DFT results

[HSE06 on r2SCAN geometries] low-density amorphous InGaZnO4 (5.53 g/cm³), Zn atom (bonded to 4 O; 3.66 Å from the defect) at interstitial H (charge -1; as H on metal; nearest metals In at 1.7 Å, Ga at 2.9 Å, In at 2.9 Å, Ga at 3.4 Å and Ga at 3.5 Å) (remark: such values missed their lab check; a learned potential made the glass; usually not the lowest form at this charge; includes a lasting rearrangement of the glass): ⁶⁷Zn C_Q = 17.4 MHz